Calculated properties

ordered PtSe₀.₂₅S₁.₇₅ in P3m1, #156 by r²SCAN+D3(BJ) => harmonic mean of the directional hole effective masses 0.962 mₑ
ordered W₀.₅Mo₀.₅GeSi in P4mm, #99, (110) slab, 4.6 Å film by DFT-PBE => average nearest-neighbor distance 2.555 Å, slab thickness between the outermost nuclei 3.208 Å, min. internuclear distance 2.503 Å
WC-type niobium mononitride, neutral nitrogen vacancy, 36-atom cell, N-rich by DFT (r2SCAN) => E_form 4.77 eV
lithium silver bismuth antimonide Li₈Ag₄Bi₃Sb in P4̄3m, #215 by MACE-MPA-0 (machine-learned potential) => highest Γ-point phonon frequency of the simulation cell 286.2 cm-1